Crystal & Space group & Functional & Result \\
\hline
SrNi$_{5}$GaP$_{2}$ & Cmcm, orthorhombic & r2SCAN meta-GGA & net spin moment 0.00 μ_B/atom \\
Ag2SrGeSe4 & I222 & DFT (PBE) & E$_{form}$ -0.67 eV atom⁻¹ \\
CaAcF$_{5}$ & P4/mmm, tetragonal & r2SCAN meta-GGA & net spin moment 0.00 μ_B/atom \\
YBe$_{2}$Si$_{2}$ & P4/nmm, tetragonal & r2SCAN meta-GGA & ρ 3.75 g/cm3; cohesive energy per atom 4.56 eV atom⁻¹; D(E$_{F}$) 0.26 per eV per atom \\